DFT results

According to VASP (PBE), +0.5% strained Ge(111) with a mixed 2:1 CH3/H termination (remark: counted from the hydrogen-terminated face) has a surface stress change of -0.0915 N/m.
At the DFT code (LDA) level, 1:1:1 F/H/NH2-terminated 3C-SiC(111) (Si face, −3% strain) (remark: counted from the hydrogen-terminated face) shows a surface stress change of -0.165 N/m.
According to DFT (PBEsol), bromine on the (111) silicon face of zinc-blende SiC with −2.5% applied strain (remark: counted from the hydrogen-terminated face) has a surface stress change of -10.8 N/m.
According to our DFT code (LDA), ⅔ Br + ⅓ P on Si(111) at +3% strain (remark: counted from the hydrogen-terminated face) has a surface stress change of 1.61 N/m.
At the DFT (PBEsol) level, Si(111) with mixed H/I/OH termination (1/3 ML each) under −2.5% strain (remark: counted from the hydrogen-terminated face) shows a surface stress change of 0.00805 N/m.
At the DFT code (LDA) level, ⅓ F + ⅓ H + ⅓ N on diamond (111) at −1% strain (remark: counted from the hydrogen-terminated face) shows a surface stress change of 5.66 N/m.
At the VASP (PBE) level, a 2:1 CN:As mixed monolayer on the carbon face of cubic (3C) SiC(111) strained by −1.7% (remark: counted from the hydrogen-terminated face) shows a surface stress change of -6.72 N/m.
At the DFT (PBEsol) level, Ge(111) with mixed Br/Cl/NH2 termination (1/3 ML each) under +0.5% strain (remark: counted from the hydrogen-terminated face) shows a surface stress change of -0.377 N/m.
At the DFT (PBEsol) level, a 2:1 CN:H mixed monolayer on the carbon face of cubic (3C) SiC(111) strained by +0.8% (remark: counted from the hydrogen-terminated face) shows a surface stress change of -0.765 N/m.
According to DFT (PBEsol), ⅔ F + ⅓ OH on the Si face of 3C-SiC(111) (remark: counted from the hydrogen-terminated face) has a surface stress change of -0.0377 N/m.
At the DFT (PBEsol) level, ⅔ CH3 + ⅓ Br on Si(111) at −2% strain (remark: counted from the hydrogen-terminated face) shows a surface stress change of -0.320 N/m.
According to our DFT code (LDA), a (111) diamond face strained by −0.7% with hydrogen on two thirds of its sites and OH on the rest (remark: counted from the hydrogen-terminated face) has a surface stress change of -0.208 N/m.
At the DFT (PBEsol) level, a 2:1 CN:Br mixed monolayer on the silicon face of cubic (3C) SiC(111) strained by −2.3% (remark: counted from the hydrogen-terminated face) shows a surface stress change of -4.75 N/m.
According to DFT (PBEsol), Si(111) with mixed Br/Cl/NC termination (1/3 ML each) under +1% strain (remark: counted from the hydrogen-terminated face) has a surface stress change of -0.213 N/m.
At the DFT (PBEsol) level, ⅓ H + ⅓ I + ⅓ OLi on the Si face of 3C-SiC(111) at −0.5% strain (remark: counted from the hydrogen-terminated face) shows a surface stress change of -1.20 N/m.
At the DFT (PBEsol) level, C-face 3C-SiC(111) terminated with 2/3 H and 1/3 Cl (remark: counted from the hydrogen-terminated face) shows a surface stress change of 0.0489 N/m.
According to DFT (PBEsol), H/NC/SiH3-functionalized 3C-SiC(111) (C face, 1/3 coverage each, ε = +2.6%) (remark: counted from the hydrogen-terminated face) has a surface stress change of -0.623 N/m.
At the VASP (PBE) level, ⅔ Br + ⅓ Cl on the Si face of 3C-SiC(111) (remark: counted from the hydrogen-terminated face) shows a surface stress change of -8.34 N/m.
At the VASP (PBE) level, As on Ge(111) at +0.5% strain (remark: counted from the hydrogen-terminated face) shows a surface stress change of 2.76 N/m.
At the DFT (PBEsol) level, Ge(111) terminated with 2/3 ML CH3 and 1/3 ML CN under +1% strain (remark: counted from the hydrogen-terminated face) shows a surface stress change of -0.0169 N/m.
At the VASP (PBE) level, silicon (111) functionalized with a 2:1 mixed monolayer of fluorine and SiH3 (remark: counted from the hydrogen-terminated face) shows a surface stress change of -0.131 N/m.
At the DFT code (LDA) level, the SH/SiH3-functionalized Si(111) surface (coverages of ⅔ and ⅓, respectively) (remark: counted from the hydrogen-terminated face) shows a surface stress change of -0.0871 N/m.
According to DFT (PBEsol), H/OLi/SH-functionalized 3C-SiC(111) (Si face, 1/3 coverage each, ε = −3%) (remark: counted from the hydrogen-terminated face) has a surface stress change of -0.483 N/m.
At the DFT (PBEsol) level, Ge(111) terminated with 2/3 ML CH3 and 1/3 ML SiH3 under +0.5% strain (remark: counted from the hydrogen-terminated face) shows a surface stress change of -0.263 N/m.
At the DFT (PBEsol) level, the Si(111) surface strained by +0.5% with CF3 groups, H atoms and P atoms each occupying one third of the sites (remark: counted from the hydrogen-terminated face) shows a surface stress change of 1.85 N/m.